Computed values

trigonal YPd2As2 (space group P-3m1) (in the YCu2As2 lattice) was studied in DFT-HSE06, where its calculated band gap equals 0.00 eV.